DFT results

At the rev-vdW-DF2 level, SiH3N(CH3)2 adsorbed on Si-terminated NbSi2(10-12) precovered with 13.7 Si per nm² (1.53 nm² cell) (remark: the surface itself rearranges; the layer has a lower arrangement that the search missed) shows a minimum bond length from adsorbed-species nitrogen to surface silicon of 2.02 Å, a C–N bond length in the adsorbate of 1.50 Å, a N–Si bond length in the adsorbate of 1.84 Å and a longest silicon-hydrogen bond length in the adsorbate of 1.49 Å.